Simulation summary

Task: estimate the transition-state theory on CCSD(T)//PBE0-D3(BJ) result for the gas-phase reaction PH2(iBu) → PH3 + Me2C=CH2 (remark: not checked against measurements).
Answer: log10 of the high-pressure-limit rate constant in s⁻¹ at 200 °C -18.2, log10 of the high-pressure-limit rate constant in s⁻¹ at 300 °C -12.6 and log10 of the high-pressure-limit rate constant in s⁻¹ at 400 °C -8.7

Q: What does r²SCAN+rVV10 on rescaled r²SCAN geometries give for one F atom captured by the Ti monovacancy in titanium nitride (Ti$_{2}$N) (space group P4$_{2}$/mnm) (F with 5 Ti and 2 N neighbors) (remark: not checked against measurements)?
A: The E$_{b}$ of interstitial F to the vacancy (no ZPE, E$_{b}$ > 0 for attraction) is 1.31 eV and the F–vacancy binding energy (relative to interstitial F, positive for attraction, with r2SCAN ZPE correction) is 1.32 eV.

Task: estimate the optB88-vdW//rev-vdW-DF2 result for AlF* + H* → HF* + Al* on RuAl(100) (Al termination) (remark: the same calculation in rev-vdW-DF2 missed its lab check; a lower path, on which other bonds change too, may exist; a lower minimum lies just before the saddle).
Answer: E$_{act}$ vs. separately adsorbed reactants 2.58 eV

Q: What does r²SCAN+rVV10 give for one Sr atom on free-standing graphene with a 21.8° tilt boundary of pentagons and heptagons (remark: this method missed its lab check)?
A: The adsorption energy at the most stable site, relative to the isolated atom (positive = bound) is 2.10 eV, the energy of the transition state for crossing the sheet, with the free atom as zero is 9.71 eV, the lowest-energy-site energy with respect to bulk strontium is -0.12 eV, the E$_{f}$ of the penetration transition state (μ_Sr = bulk Sr) is 11.69 eV, the ΔE$_{min}$ (ref. adatom on pristine sheet) is -0.84 eV and the relative energy of the pass-through transition state (zero: adatom on pristine sheet) is 10.97 eV.